Simulation summary

Formula & Space group & System & Theory & Remark & Result \\
\hline
amorphous SiO$_{2}$ surface bearing 4.1 OH groups per nm² & - & reaction Ru(PhEt)(Et-chd) → Ru(PhEt)* + Et-chd (Ru(PhEt)(Et-chd) = (1-ethyl-1,4-cyclohexadiene)(ethylbenzene)ruthenium) at a full inhibitor layer of bis(dimethylamino)dimethylsilane (bound by SiMe2(NMe2)2 + H* → SiC4H12N* + C2H7N; 2.1 per nm²), less one molecule per cell,, A = 1.45 nm², P = 10 Pa & transition-state theory on optB88-vdW//r2SCAN+rVV10 & not checked against measurements; from a constrained structure, not a true saddle; one patch of a glass that a learned potential made; other bonds change too; the constraint may raise the top; the products lie above the transition state; the reference layer relaxed to a lower form; the slab has a lower form; with estimated vibrations & log10 of the net rate per site in s⁻¹ at 150 °C, for this reaction in the absence of competing ones -23.2; log10 of the net rate per site in s⁻¹ at 250 °C, for this reaction in the absence of competing ones -18.6; log10 of the net rate per site in s⁻¹ at 350 °C, for this reaction in the absence of competing ones -15.9 \\
W(001)/orthorhombic Hf$_{0.5}$Zr$_{0.5}$O$_{2}$/W(001) stack with 6.0 extra O atoms per nm² & - & W atom (bonded to 3 O at 1.98 to 2.39 Å and 7 W at 2.75 to 3.31 Å; in the electrode's outer plane that the polarization points away from) in a stack & DFT (r2SCAN) & one small model of the interface; the stack has a lower, rebuilt form & q$_{Bader}$(W) in the ground state 1.00 e \\
reaction of IrF$_{6}$ with HI to form IrF$_{5}$I and HF in the gas phase & - & - & transition-state theory with Eckart tunneling on r2SCAN-D4//ωB97X-D3(BJ) & the same calculation in ωB97M-V missed its lab check on rates; overstated, as the saddle lies below the reactants; strong spin-orbit coupling is left out & log10 k at 100 °C (high-pressure limit, k in cm³ molecule⁻¹ s⁻¹) -19.7; log10 k at 200 °C (high-pressure limit, k in cm³ molecule⁻¹ s⁻¹) -17.9; log10 k at 300 °C (high-pressure limit, k in cm³ molecule⁻¹ s⁻¹) -16.8; log10 k at 400 °C (high-pressure limit, k in cm³ molecule⁻¹ s⁻¹) -16.0 \\
hydroxylated α-Al2O3(0001), with 15.3 bridging OH per nm² & - & reaction O-H* + RuCp2 → O-Ru(C5H5)* + CpH (first ligand exchange), 1.37 nm² cell & r2SCAN+rVV10 & this method missed its lab check on barriers; a lower path may exist; includes a rearrangement after desorption & E$_{a}$,overall incl. desorption (largest energy increase from any state to a later one) 3.49 eV \\
gaseous SiH2(OEt)2 & - & name: diethoxysilane & ωB97X-D3(BJ) & - & Hirshfeld charge on Si 0.44 e; Hirshfeld net atomic charge of each hydrogen atom bonded only to the central silicon atom -0.08 e; Hirshfeld charge on each ethoxo ligand -0.14 e \\
the gas-phase abstraction Ir(MeCp)(cod) + H → Ir(cyclo[C(CH2)CHCHCHCH])(cod) + H2 & - & cod: 1,5-cyclooctadiene & transition-state theory with Eckart tunneling on ωB97M-V//ωB97X-D3(BJ) & not checked against measurements & log10 of the per-collision reaction probability at 100 °C in the high-pressure limit -6.5; log10 of the per-collision reaction probability at 200 °C in the high-pressure limit -5.8; log10 of the per-collision reaction probability at 300 °C in the high-pressure limit -5.2; log10 of the per-collision reaction probability at 400 °C in the high-pressure limit -4.8 \\
amorphous indium-zinc oxide (1:1 In:Zn) & - & In atom (bonded to 6 O at 2.09 to 2.33 Å), quenched sample no. 4, free of defects & DFT (r2SCAN) & such values missed their lab check, which had only other elements; a learned potential made the glass & ¹¹⁵In NQCC (C_Q) -239 MHz; EFG tensor asymmetry 0.51 \\
LaF3(0001) & - & reaction La(OCH3)* + F* + Si(CH3)3(OCH3)(g) → La(OCH3)2* + SiF(CH3)3(g) at a top La atom (originally bonded to 9 F), 1.33 nm² cell & RPBE//r2SCAN+rVV10 & not checked against measurements & ligand-uptake reaction energy 0.14 eV \\
A-La$_{2}$O$_{3}$ & - & diffusion of interstitial P, path: the lowest for long-range travel within one plane, charge -1 & DFT (r2SCAN) & a rival form or path lies close; not checked against measurements & E$_{m}$(ΔV/V$_{0}$ = -1.5%, hydrostatic strain) 1.136 eV; E$_{m}$(ΔV/V$_{0}$ = +1.5%, hydrostatic strain) 1.126 eV; migration energy at -2% biaxial strain in the (001) plane 0.863 eV; migration energy at +2% biaxial strain in the (001) plane 1.386 eV; diffusion barrier for the most favourable orientation under uniaxial [100] loading, strain -1% 0.981 eV; diffusion barrier for the most favourable orientation under uniaxial [100] loading, strain +1% 1.085 eV \\
silicon substituted on the hafnium site at the 180° domain wall on (100) in ferroelectric Pca2_1 Hf$_{0.5}$Zr$_{0.5}$O$_{2}$ & - & wall preserving the tetragonal pattern and polar-layer registry, alternating cation layers stacked along c, defect of charge 0 at (0, 0, 0) in the nonpolar parent cell, one per 51 Å² of wall, oxygen shifting only within its metal tetrahedron as the wall advances & HSE06 on r2SCAN+rVV10 geometries & not checked against measurements; the defect partly reverses its neighbours; the wall slides freely from some places; the fixed cell favours places midway through a step; depends on the cell's width & overall barrier to wall passage through the defect, lower-barrier direction 0.556 eV; ΔE$_{barrier}$ for the DW to pass the defect, overall, harder direction 0.564 eV \\
tetragonal BaTiO3 & P4mm & W on Ti's site & DFT (r2SCAN) & the perfect host is probably unstable at 0 K & distance between W and its nearest neighbor O in the +2 charge state 1.85 Å; magnitude of the W displacement from its lattice site for defect charge +2 0.10 Å; distance between W and its nearest neighbor O in the +1 charge state 1.92 Å; magnitude of the W displacement from its lattice site for defect charge +1 0.14 Å \\
RuCl₃ adsorbed on Ru/Si-terminated CsCl-type RuSi(110) & - & - & rev-vdW-DF2 & - & shortest Ru–Si bond length between adsorbate and surface 2.37 Å; shortest bond between an Ru atom of the adsorbate and an Ru atom of the surface 2.86 Å; shortest Cl–Ru bond length between adsorbate and surface 2.37 Å; longest ruthenium-chlorine bond length in the adsorbate 2.37 Å \\